DFT results

formula  space group  case  method  remark  result
SrPtAl2  R-3m, rhombohedral  -  DFT-HSE06  doubtful: it includes the strain energy of another functional's geometry  formation enthalpy -0.81 eV atom⁻¹
PdAuIn4(101) slab  P4/mmm, tetragonal  film 14.9 angstroms in thickness  DFT-HSE06  -  DOS near EF (about ±0.2 eV) 0.371 states/eV per atom
B2 VRu  -  Li replacing vanadium, 1-in-16 replacement  DFT-HSE06  -  energy of substitution -1.48 eV
BaAg2Sn3  P6/mmm, hexagonal  neutral Ag monovacancy, 36-atom cell, μi = μi(pure element)  DFT-r2SCAN  -  defect formation energy -0.09 eV
Ca4PtAu  P4/mmm  (101) surface, 16.2 Å film  HISS  -  DOS near EF (about ±0.2 eV) 0.355 states/eV per atom
TiMoCo6  P4/mmm, tetragonal  Al replacing Co (next to 8 Co, 2 Mo and 2 Ti), 1-in-24 replacement  DFT-PBEsol  -  energy of substitution -0.43 eV
Ga2B5N6P  R3m, rhombohedral  C replacing N (site 1 of 6), C doping level: 4.17%  r2SCAN+SOC  -  DOS near EF (about ±0.4 eV) 0.018 states/eV per atom
CaMnF6  P312, trigonal  Sr replacing Ca, 1-in-6 replacement  DFT-HSE06  -  theoretical max. energy gap near EF 5.540 eV; theoretical gap between the highest occupied and lowest unoccupied levels 5.540 eV; total spin moment ms of the cell 18 μB; max. atomic spin moment ms 2.648 μB
TiWP2  P-3m1, trigonal  neutral Ti self-interstitial, 36-atom cell, μi = μi(pure element)  AM05  doubtful: it includes the strain energy of another functional's geometry  defect formation energy 2.99 eV
LaPtAs(110) slab  I4_1md, tetragonal  film 5.9 angstroms in thickness  DFT-r2SCAN  -  mean NN distance 2.598 Å; film thickness measured between the outermost atomic centers 4.528 Å; shortest nearest-neighbor distance 2.420 Å
Ag2InGaSe2Te2  C2  (100) surface, 12.5 Å film  r2SCAN+D4  -  conduction band minimum below the vacuum level 4.97 eV
LiMnPt2Sn2  P-4m2, tetragonal  -  HSE12s  -  mean atomic volume 20.1 Å³/atom